Computed values

Ir₂PtNiAl₄(110) surface [P4mm], film 8.3 angstroms in thickness by PBEsol → electron work function 5.00 eV
PtPdTe₃S, Cu replacing Pt (Cu_Pt) in a sheet, on 1 of 4 sublattice sites by MACE-MPA-0 (machine-learned potential) (remark: doubtful: it includes the strain energy of another functional's geometry) → substitution energy E_sub 1.19 eV